Simulation summary

[r²SCAN] In2CaF8 (#12): In–F nearest-neighbor distance = 2.01 Å, Ca–F nearest-neighbor distance = 2.19 Å
[r²SCAN] Sn2CoCa (#63): Co–Sn nearest-neighbor distance = 2.66 Å, Ca–Co nearest-neighbor distance = 3.03 Å